DFT results

amorphous phase of In-Ga-Zn-O with 2:1:3 cation stoichiometry, Zn atom (bonded to 4 O; 3.60 Å from the defect) at an O vacancy (charge 0; the missing O was bonded to 1 In and 2 Zn; nearest metals In at 1.2 Å, Zn at 2.3 Å, Zn at 2.4 Å, In at 3.0 Å and Zn at 3.1 Å) by r²SCAN (remark: such values missed their lab check; a learned potential made the glass; includes a lasting rearrangement of the glass) → electric quadrupole interaction constant C_Q(⁶⁷Zn) 20.5 MHz, quadrupolar asymmetry 0.88
reduced-density amorphous InGaZnO4 (ρ = 5.24 g cm⁻³), Zn atom (bonded to 4 O; 3.59 Å from the defect) at an O vacancy holding one H (charge +1; as H on metal; the missing O was bonded to 1 In, 1 Ga and 1 Zn; nearest metals In at 2.1 Å, Zn at 2.4 Å, Ga at 3.3 Å, In at 3.5 Å and Zn at 3.7 Å) by r²SCAN (remark: such values missed their lab check; a learned potential made the glass; includes a lasting rearrangement of the glass) → electric quadrupole interaction constant C_Q(⁶⁷Zn) -31.1 MHz, quadrupolar asymmetry 0.64
amorphous phase of In-Ga-Zn-O with 1:1:2 cation stoichiometry, Zn atom (bonded to 4 O at 1.89 to 1.99 Å), non-defective cell, melt-quench realization 5 by LAK on r2SCAN geometries (remark: such values missed their lab check; a learned potential made the glass) → electric quadrupole interaction constant C_Q(⁶⁷Zn) 18.4 MHz
amorphous oxide of In and Zn in the atomic ratio 1:1, Zn atom (bonded to 4 O; 3.04 Å from the defect) at an O vacancy holding two H (charge 0; as two H on metals; the missing O was bonded to 4 In; nearest metals In at 2.1 Å, In at 2.2 Å, In at 2.2 Å, In at 2.3 Å and Zn at 3.5 Å) by LAK on r2SCAN geometries (remark: such values missed their lab check; a learned potential made the glass) → electric quadrupole interaction constant C_Q(⁶⁷Zn) 24.5 MHz
amorphous In-Ga-Zn oxide (In:Ga:Zn = 3:1:2), Zn atom (bonded to 4 O; 3.04 Å from the defect) at interstitial H (charge -1; as a hydroxyl; nearest metals Zn at 2.4 Å, Zn at 2.4 Å, Zn at 2.5 Å, In at 2.8 Å and In at 2.9 Å) by HSE06 on r2SCAN geometries (remark: such values missed their lab check; a learned potential made the glass; metals trap two of the electrons, and in HSE06 such forms are almost never as stable as charge +1; the sign means little, as η is near 1) → electric quadrupole interaction constant C_Q(⁶⁷Zn) -15.4 MHz
amorphous phase of In-Ga-Zn-O with 2:1:2 cation stoichiometry, Zn atom (bonded to 4 O at 1.95 to 2.02 Å), non-defective cell, melt-quench realization 3 by HSE06 on r2SCAN geometries (remark: such values missed their lab check; a learned potential made the glass; the sign means little, as η is near 1) → electric quadrupole interaction constant C_Q(⁶⁷Zn) -14.6 MHz
amorphous Ga-Zn oxide (Ga:Zn = 1:1), Zn atom (bonded to 4 O at 1.95 to 2.08 Å) (the lower in coupling of 2 such), defect-free, quenched sample 2 by LAK on r2SCAN geometries (remark: such values missed their lab check; a learned potential made the glass; the sign means little, as η is near 1) → electric quadrupole interaction constant C_Q(⁶⁷Zn) -22.3 MHz
amorphous oxide of In and Zn in the atomic ratio 1:2, Zn atom (bonded to 4 O at 1.94 to 2.03 Å) (the lower in coupling of 2 such), non-defective cell, melt-quench realization 2 by HSE06 on r2SCAN geometries (remark: such values missed their lab check; a learned potential made the glass) → electric quadrupole interaction constant C_Q(⁶⁷Zn) -13.3 MHz
amorphous oxide of Ga and Zn in the atomic ratio 2:1, Zn atom (bonded to 5 O; 3.58 Å from the defect) at an O vacancy holding one H (charge +1; as H on metal; the missing O was bonded to 3 Ga; nearest metals Ga at 1.9 Å, Ga at 2.4 Å, Ga at 2.6 Å, Ga at 3.0 Å and Zn at 3.3 Å) by HSE06 on r2SCAN geometries (remark: such values missed their lab check; a learned potential made the glass; includes a lasting rearrangement of the glass) → electric quadrupole interaction constant C_Q(⁶⁷Zn) 29.3 MHz
amorphous oxide of In and Zn in the atomic ratio 1:5, Zn atom (bonded to 4 O; 2.90 Å from the defect) at interstitial H (charge -1; as H on metal; nearest metals Zn at 1.6 Å, Zn at 1.9 Å, Zn at 2.4 Å, Zn at 2.4 Å and Zn at 2.9 Å) by LAK on r2SCAN geometries (remark: such values missed their lab check; a learned potential made the glass; usually not the lowest form at this charge) → electric quadrupole interaction constant C_Q(⁶⁷Zn) -17.5 MHz
amorphous oxide of In and Zn in the atomic ratio 1:3, Zn atom (bonded to 3 O; to 4 O without the defect; 1.88 Å from the defect) at an O vacancy (charge 0; the missing O was bonded to 1 In and 3 Zn; nearest metals Zn at 1.7 Å, Zn at 1.9 Å, In at 2.2 Å, Zn at 2.4 Å and Zn at 3.1 Å) by HSE06 on r2SCAN geometries (remark: such values missed their lab check; a learned potential made the glass; it may ionize in a larger cell) → electric quadrupole interaction constant C_Q(⁶⁷Zn) 13.1 MHz
amorphous phase of In-Ga-Zn-O with 2:3:1 cation stoichiometry, Zn atom (bonded to 5 O at 1.92 to 2.35 Å), non-defective cell, melt-quench realization 1 by LAK on r2SCAN geometries (remark: such values missed their lab check; a learned potential made the glass) → electric quadrupole interaction constant C_Q(⁶⁷Zn) 25.3 MHz
amorphous phase of In-Ga-Zn-O with 1:2:1 cation stoichiometry, Zn atom (bonded to 4 O; to 5 O without the defect; 3.29 Å from the defect) at an O vacancy holding two H (charge 0; as two H on metals; the missing O was bonded to 1 In, 2 Ga and 1 Zn; nearest metals Zn at 1.9 Å, Ga at 2.0 Å, In at 2.2 Å, Ga at 3.0 Å and Ga at 3.2 Å) by HSE06 on r2SCAN geometries (remark: such values missed their lab check; a learned potential made the glass; includes a lasting rearrangement of the glass; the sign means little, as η is near 1) → electric quadrupole interaction constant C_Q(⁶⁷Zn) 20.6 MHz
amorphous oxide of In and Zn in the atomic ratio 2:1, Zn atom (bonded to 4 O; 3.49 Å from the defect) at an O vacancy holding two H (charge +2; as one H on metal and a hydroxyl; the missing O was bonded to 2 In and 2 Zn; nearest metals In at 2.0 Å, Zn at 2.1 Å, In at 2.7 Å, Zn at 3.3 Å and Zn at 3.4 Å) by HSE06 on r2SCAN geometries (remark: such values missed their lab check; a learned potential made the glass) → electric quadrupole interaction constant C_Q(⁶⁷Zn) -25.2 MHz
amorphous phase of In-Ga-Zn-O with 5:1:3 cation stoichiometry, Zn atom (bonded to 4 O; to 5 O without the defect; 2.05 Å from the defect) at an O vacancy (charge +2; the missing O was bonded to 2 In and 1 Zn; nearest metals Zn at 2.0 Å, In at 2.4 Å, In at 2.5 Å, In at 3.4 Å and In at 3.5 Å) by r²SCAN (remark: such values missed their lab check; a learned potential made the glass) → electric quadrupole interaction constant C_Q(⁶⁷Zn) -18.8 MHz, quadrupolar asymmetry 0.44
amorphous In-Ga-Zn oxide (In:Ga:Zn = 1:3:6), Zn atom (bonded to 4 O at 1.93 to 2.22 Å), defect-free, quenched sample 4 by r2SCAN with semicore states (remark: such values missed their lab check; a learned potential made the glass) → electric quadrupole interaction constant C_Q(⁶⁷Zn) 38.7 MHz
amorphous oxide of Ga and Zn in the atomic ratio 1:5, Zn atom (bonded to 4 O; 3.61 Å from the defect) at an O vacancy (charge +2; the missing O was bonded to 4 Zn; nearest metals Zn at 1.9 Å, Zn at 2.4 Å, Zn at 2.7 Å, Zn at 2.8 Å and Ga at 3.1 Å) by r²SCAN (remark: such values missed their lab check; a learned potential made the glass; includes a lasting rearrangement of the glass) → electric quadrupole interaction constant C_Q(⁶⁷Zn) -19.4 MHz, quadrupolar asymmetry 0.48
amorphous phase of In-Ga-Zn-O with 5:1:6 cation stoichiometry, Zn atom (bonded to 4 O; 3.40 Å from the defect) at an O vacancy (charge 0; the missing O was bonded to 2 In and 1 Ga; nearest metals Ga at 1.5 Å, In at 1.8 Å, Zn at 3.2 Å, In at 3.3 Å and Zn at 3.4 Å) by HSE06 on r2SCAN geometries (remark: such values missed their lab check; a learned potential made the glass; includes a lasting rearrangement of the glass) → electric quadrupole interaction constant C_Q(⁶⁷Zn) -19.0 MHz
amorphous phase of In-Ga-Zn-O with 1:1:4 cation stoichiometry, Zn atom (bonded to 4 O at 1.90 to 2.07 Å), non-defective cell, melt-quench realization 3 by HSE06 on r2SCAN geometries (remark: such values missed their lab check; a learned potential made the glass; the sign means little, as η is near 1) → electric quadrupole interaction constant C_Q(⁶⁷Zn) -22.7 MHz
amorphous phase of In-Ga-Zn-O with 3:1:1 cation stoichiometry, Zn atom (bonded to 4 O; to 5 O without the defect; 2.27 Å from the defect) at an O vacancy holding two H (charge +2; as one H on metal and a hydroxyl; the missing O was bonded to 1 In and 3 Zn; nearest metals In at 2.0 Å, Zn at 2.1 Å, Zn at 2.3 Å, Zn at 2.8 Å and Zn at 3.1 Å) by r²SCAN (remark: such values missed their lab check; a learned potential made the glass) → electric quadrupole interaction constant C_Q(⁶⁷Zn) 27.8 MHz, quadrupolar asymmetry 0.69
amorphous phase of In-Ga-Zn-O with 4:2:3 cation stoichiometry, Zn atom (bonded to 4 O; 3.24 Å from the defect) at interstitial H (charge -1; as a hydroxyl; nearest metals Zn at 2.5 Å, Zn at 2.5 Å, In at 2.6 Å, In at 2.9 Å and In at 3.0 Å) by r²SCAN (remark: such values missed their lab check; a learned potential made the glass; it may ionize in a larger cell; metals trap two of the electrons, and in HSE06 such forms are almost never as stable as charge +1) → electric quadrupole interaction constant C_Q(⁶⁷Zn) -11.0 MHz, quadrupolar asymmetry 0.60
amorphous phase of In-Ga-Zn-O with 2:1:1 cation stoichiometry, Zn atom (bonded to 4 O; 3.26 Å from the defect) at interstitial H (charge -1; as a hydroxyl; nearest metals In at 2.6 Å, Zn at 2.6 Å, In at 2.6 Å, In at 2.6 Å and Zn at 2.7 Å) by LAK on r2SCAN geometries (remark: such values missed their lab check; a learned potential made the glass; it may ionize in a larger cell; metals trap two of the electrons, and in HSE06 such forms are almost never as stable as charge +1) → electric quadrupole interaction constant C_Q(⁶⁷Zn) -23.3 MHz